Computed values

the gas-phase protolysis Pt(MeCp)(CH3)3 + PH3 → Pt(CH3)3(PH2) + MeCpH, MeCpH: 1-methylcyclopentadiene; ωB97X-D3(BJ); Pt-C distance (reacting bond in the first reactant): 2.31 Å; Pt-C Mayer bond order (reacting bond in the first reactant): 1.36; Hirshfeld charge on the Pt in the first reactant: 0.49 e; H-P distance (reacting bond in the second reactant): 1.42 Å; H-P Mayer bond order (reacting bond in the second reactant): 0.98
Pt(CH3)2(CO)2 + AlH3 → PtH(CH3)(CO)2 + AlH2(CH3) (gas-phase ligand exchange); ωB97X-D3(BJ); Pt-C distance (reacting bond in the first reactant): 2.09 Å; Pt-C Mayer bond order (reacting bond in the first reactant): 0.88; Hirshfeld charge on the Pt in the first reactant: 0.27 e; Al-H distance (reacting bond in the second reactant): 1.59 Å; Al-H Mayer bond order (reacting bond in the second reactant): 0.95; Hirshfeld charge on the Al in the second reactant: 0.49 e
the gas-phase ligand exchange Pt(CH2CHCH2)2 + Ga(CH3)3 → Pt(CH2CHCH2)(CH3) + Ga(CH2CHCH2)(CH3)2; ωB97X-D3(BJ); Pt-C distance (new bond in the first product): 2.04 Å; Pt-C Mayer bond order (new bond in the first product): 0.95; Hirshfeld charge on the Pt in the first product: 0.24 e; Ga-C distance (new bond in the second product): 1.99 Å; Ga-C Mayer bond order (new bond in the second product): 1.19; Hirshfeld charge on the Ga in the second product: 0.48 e
saddle point for the gas-phase Pt(CH2CHCH2)2 + AlH3 → PtH(CH2CHCH2) + AlH2(CH2CHCH2) ligand-exchange reaction, step 1 of 2 along the singlet reaction coordinate; ωB97X-D3(BJ); Pt-C distance (bond that the reaction breaks): 2.14 Å; Pt-C Mayer bond order (bond that the reaction breaks): 1.26; Al-H distance (bond that the reaction breaks): 1.82 Å; Al-H Mayer bond order (bond that the reaction breaks): 0.51; Pt-H distance (bond that the reaction forms): 1.74 Å; Pt-H Mayer bond order (bond that the reaction forms): 0.46